Simulation summary

- Co (Fm-3m), [011]-oriented step edge on the (100) face, non-reconstructed (5 -1 1) vicinal slab, 1 ML step height, 6.1 Å terrace width: RPBE on rescaled PBEsol geometries (remark: the same calculation in r2SCAN+rVV10 missed its lab check) step energy per repeat unit along the edge 189 meV, step energy per unit length 75.2 meV/Å
- NiSi2, loosely packed step along the [11-2] direction on the (111) facet, fluorite phase, stoichiometric step one trilayer high, modelled on the unreconstructed (597) vicinal surface with 13.3 Å wide terraces capped by a full Si–Ni–Si trilayer, edge termination favoured by PBEsol at midpoint chemical potentials, minimum coordination 5 at Si: r2SCAN+rVV10 on rescaled PBEsol geometries (remark: this method missed its lab check) step energy per repeat unit along the edge 1066 meV, step energy per unit length 161.9 meV/Å